{"compound": "SiO2", "system": "(100) surface slab, about 8 Å thick, with S for the outermost O", "method": "DFT-PBE", "ionization potential [eV]": 4.4}
{"compound": "Nb2CS2", "space_group": "R-3m", "system": "sheet, 2 layers", "method": "PBE+D3(BJ)", "DOS near E_F (about ±0.2 eV) [states/eV per atom]": 0.304}
{"compound": "PbBr2", "space_group": "Cmce", "system": "sheet, 1 layer", "method": "DFT-PBE", "ionization potential [eV]": 7.0}
{"compound": "Th2Al", "space_group": "I4/mcm", "system": "(101) face, 11.2 Å film", "method": "r2SCAN+SOC", "work function φ [eV]": 3.2}